Simulation summary

RPBE run on Mo at the coherent twin boundary of a Σ3 (111)[11̄0] symmetric tilt bicrystal of fcc Cu, with 1.51 solute atoms per square nanometre (remark: the same calculation in r2SCAN missed its lab check; the solute's site lies off the boundary plane) finished: ΔE_seg of the lowest-energy segregation site vs. the most stable bulk Cu site (negative = favourable) = -0.03 eV